Computed values

| Crystal | Symmetry | Theory | Absorption of a small sphere in water (400 to 700 nm) [μm²/μm³] | Absorption of a small sphere in water (700 to 1350 nm) [μm²/μm³] |
|---|---|---|---|---|
| AgIr$_3$Sr$_2$Sb$_4$ | No. 115 | r2SCAN | 27 | 7.7 |